DFT results

Formula; System; Method; Remark; Result
Ru(0001) fully covered with fcc-site H; "O atom (in C2H2F3O2; bonded to H and C) of reacted CF3COOH (turned into C2H2F3O2 (with H from the slab, on Ru)), θ = 0.99 nm⁻²"; r2SCAN ΔSCF on r2SCAN+rVV10 geometries; "not checked against measurements; other products may be lower"; "core-level O 1s binding-energy shift (relative to O bonded to H and C in gaseous CF3COOH, after adding the adsorbate-free surface's work function) -3.29 eV; initial-state part of the O 1s shift (relative to O bonded to H and C in gaseous CF3COOH, after adding the adsorbate-free surface's work function) -1.05 eV; final-state (screening) part of the O 1s shift (relative to O bonded to H and C in gaseous CF3COOH, after adding the adsorbate-free surface's work function) -2.24 eV"
near-interface V_O, monoclinic ZrO2(001) on amorphous SiO2; 5.9 Å from interface 1 on the m-ZrO2 side, 3-fold Zr-coordinated site; DFT-HSE06; "one site in one model; this method missed its lab check"; "vertical level above valence band of monoclinic ZrO2 (charge +2 to +1) 4.64 eV; relaxation energy after the vertical transition (charge +2 to +1) 1.07 eV; vertical level above valence band of monoclinic ZrO2 (charge +1 to +2) 2.40 eV; relaxation energy after the vertical transition (charge +1 to +2) 1.17 eV; mass-weighted displacement ΔQ between the charge states (+2/+1) 2.8 amu^½ Å"
Cu (111), bare; butanoic acid adsorbed, A = 0.88 nm² per cell; r2SCAN+rVV10; -; "change in the cell's dipole moment on adsorption (positive if its positive end points outward) 0.53 e Å; change in work function on adsorption -1.08 eV; zero-point correction to the adsorption energy 0.00 eV; harmonic entropy of adsorption (250 °C, 1 bar) -165 J/(mol K)"
gas-phase reaction TiCp(NMe2)3 + H2 → TiH(NMe2)3 + CpH; -; ωB97M(2)//PBE0-D3(BJ); not checked against measurements; reaction enthalpy at 298 K 157.4 kJ/mol